Simulation summary

the reaction CCCHCCF* → CCCHCC* + F* on Al-terminated θ-CuAl2(001) by harmonic transition-state theory on optB88-vdW//rev-vdW-DF2 (remark: the same calculation in rev-vdW-DF2 missed its lab check on barriers) → log10(k_1/s⁻¹), forward step, T = 200 °C 8.8, log10(k_1/s⁻¹), forward step, T = 300 °C 9.6, log10(k_1/s⁻¹), forward step, T = 400 °C 10.1, lg(k_rev/s⁻¹) at 300 °C, site-normalised, unit coverages -4.6
decomposition of surface-bound CH3CHC(O)CHCCHCHCH to surface-bound CH3CHC(O)CHCCHCHC and hydrogen adatom on Ru(0001) by harmonic transition-state theory on r²SCAN+rVV10//rev-vdW-DF2 (remark: the same calculation in rev-vdW-DF2 missed its lab check on barriers) → log10(k_1/s⁻¹), forward step, T = 200 °C 11.1, log10(k_1/s⁻¹), forward step, T = 300 °C 11.5, log10(k_1/s⁻¹), forward step, T = 400 °C 11.8, lg(k_rev/s⁻¹) at 300 °C, site-normalised, unit coverages 7.4